compound & space group & method & volume [Å³ per atom] \\
\hline
InGa$_{8}$Sn & No. 10 & r²SCAN & 20.8 \\
SrAgAsO$_{4}$ & No. 63 & HSE06 & 15.3 \\
Pb$_{2}$ZrTiO$_{6}$ (lead zirconate titanate 50/50) & No. 99 & r2SCAN+rVV10 & 13.6 \\
CaCoSi$_{2}$ & No. 63 & r²SCAN & 16.6 \\
CsRb$_{2}$ & No. 194 & r²SCAN & 104.2 \\
ScZrN$_{2}$ & No. 141 & r²SCAN & 11.7 \\
MgPd$_{2}$Zn & No. 123 & r²SCAN & 14.8 \\
HoAgHgZn & No. 216 & r²SCAN & 20.0 \\
RbReSiN$_{4}$ & No. 173 & r²SCAN & 17.4 \\
LuYRuPt & F-43m & r²SCAN & 19.5 \\
Li$_{2}$LaI$_{3}$ & No. 166 & r²SCAN & 29.0 \\
YSeS & P4/nmm & GGA-PBEsol & 20.5 \\